First-principles data

niobium tungsten sulfide NbW3S8 [Pmm2, orthorhombic], under biaxial strain of -0.5% in the (010) plane by PBE+D3(BJ) => a-axis lattice constant 3.173 Å, cell parameter along the b axis 12.00 Å, c lattice constant 5.505 Å, calculated density 7.140 g/cm^3, mean nearest-neighbor separation 2.410 Å, shortest center-to-vertex distance in the S coordination polyhedron 2.402 Å
lutetium nickel phosphide LuNiP [F-43m, cubic] by PBE => reciprocal of the direction-averaged inverse hole effective mass 0.211 m_0, Hill-averaged shear modulus G_H 48.24 GPa, isotropic Young's modulus in the Voigt–Reuss–Hill (VRH) scheme 127.3 GPa, elastic modulus C11 197.0 GPa, elastic modulus C12 77.55 GPa
titanium orthosilicate [P2, monoclinic] by MS2 (remark: doubtful: it includes the strain energy of another functional's geometry) => ΔH_f -2.96 eV per atom
platinum nickel germanide PtNiGe [Amm2, orthorhombic] by MACE-MPA-0 (machine-learned potential) => lowest ω_opt(Γ) (< 0 if imaginary) 57.31 cm-1
Cd5ZnS5Se [P2] by SevenNet-l3i5 (machine-learned potential) => volume per atom 25.7 Å^3/atom
Ti2CN [P3m1] by GFN1-xTB (tight binding) => relative energy E_rel (reference: P-3m1 ordering) -11.39 meV per atom
ZnSnO3 [R32], +2.4% biaxial strain in the (0001) plane, other dimensions held by PBE (remark: doubtful) => energy relative to the unstrained structure 14.74 meV per atom
Ga2InB3Sb6 [R3], at 3 GPa by r2SCAN+rVV10 => volume per atom 22.1 Å^3/atom
GaSbAs2 [P-4m2, tetragonal] by PET-OMAD-S (machine-learned potential) => volume per atom 27.1 Å^3/atom
InB5N4P2 [Cm] by PET-OMAD-S (machine-learned potential) (remark: doubtful: it includes the strain energy of another functional's geometry) => ΔH_f -0.20 eV per atom
CuPt-ordered In0.5Ga0.5Sb [R3m, rhombohedral], uniaxial ε_[0001] = +2.4%, ε_⊥ = 0 by PBE => energy relative to the unstrained structure 4.550 meV per atom, stress along the uniaxial loading direction (positive for tension) 1.853 GPa
yttrium gallium aluminum nitride YGa2AlN4 [Pm, monoclinic], under biaxial strain of -1.6% in the (001) plane by PBEsol => distance from Y to its farthest first-shell neighbor 2.280 Å, out-of-plane strain normal to (001) 1.411 %